PBE0-D3(BJ)/SMD//B3LYP-D4 run on aqueous Si-Ge scission with NH2O⁻ as the etching species (SiH2(GeH3)-GeH3 cluster for SiGe), with 3 extra explicit water molecules and 1 M etchant, via an associative route (remark: this method missed its lab check) finished: relative Gibbs energy of the pre-reactive complex (25 °C, separated reactants as zero) = 26.9 kJ mol⁻¹, Gibbs free energy of the first intermediate (adduct) relative to the separated reactants at 25 °C = 8.0 kJ mol⁻¹, Gibbs free energy of TS2 (Si–Ge bond cleavage) relative to the separated reactants at 25 °C = 62.1 kJ mol⁻¹, G_rel of intermediate 2 after bond scission and attachment of a new group to the center (25 °C, reference: separated reactants) = 24.6 kJ mol⁻¹, ΔG(TS3) vs. separated reactants (Si–O formation, H transfer, 25 °C) = 45.3 kJ mol⁻¹, free energy of the product complex with respect to the isolated reactants at 25 °C = -33.0 kJ mol⁻¹